crystal; space group; system; theory; remark; result
amorphous 1:1:2 indium-gallium-zinc oxide; -; "Zn atom (bonded to 4 O; 2.59 Å from the defect) at interstitial H (charge -1; as H on metal; nearest metals Zn at 1.7 Å, Ga at 1.7 Å, Zn at 2.6 Å, Ga at 3.2 Å and In at 3.3 Å)"; HSE06 on r²SCAN geometries; "such values missed their lab check; a learned potential made the glass; usually not the lowest form at this charge; includes a lasting rearrangement of the glass"; ⁶⁷Zn C_Q 23.7 MHz
the aqueous oxidation of the Si-Si bond of Si(OH)-Si at a corner of a ten-atom cage cut from silicon and capped with H, as on a (111) face (a cluster model of silicon) by H2O2 with HCl; -; 3 further explicit waters, etchant at 1 mol/L, its parts already together, multistep oxidation; PBE0-D3(BJ)/SMD//B3LYP-D4; this method missed its lab check; "complexation free energy at 25 °C (reactant complex minus separated reactants) 16.1 kJ mol⁻¹; Gibbs free energy of the first transition state (Si-O bond formation and H transfer) relative to the separated reactants at 25 °C 90.0 kJ mol⁻¹; ΔG of the adduct intermediate with respect to the separate reactants at 25 °C 83.9 kJ mol⁻¹; G(TS2) − G(separated reactants) for Si–O bond making, Si–Si and O–O bond breaking and H transfer at 25 °C 102.3 kJ mol⁻¹; ΔG(separated reactants → product complex) at 25 °C -468.6 kJ mol⁻¹"
beta-Ga2O3; C2/m; Be on Ga's site next to Li on Ga's site, charge -2, spin 1/2, on the Ga site with 4 O at a mean 1.84 Å and the Ga site with 6 O at a mean 2.00 Å, about C1 symmetry, nucleus: Ga with 4 O at 1.82 to 1.86 Å, 3.57 Å from the atom with the most spin; r²SCAN on HSE06 geometries; "the isotropic part lacks core polarization; in a test radical the isotropic part was over 25% off the all-electron value"; "⁶⁹Ga isotropic hyperfine coupling -11.9 MHz; anisotropic part (A∥ − a_iso)/2 of the ⁶⁹Ga hyperfine interaction 0.45 MHz"
RhCp(CO)2 adsorbed on Rh(211) precovered with 1.7 (Cp) per nm²; -; 1.78 nm² cell; RPBE//rev-vdW-DF2; "the same calculation in rev-vdW-DF2 missed its lab check on clean surfaces; the layer rearranges into a higher form than its reference, and a lower one may exist; an adsorbate's ring lies on the surface, and has nearly left its metal; a bond is so stretched that an adsorbate may be little more than its pieces; it may split as it lands; the search may have missed a lower arrangement of the layer"; adsorption energy relative to that on the clean surface (positive = destabilized) 1.30 eV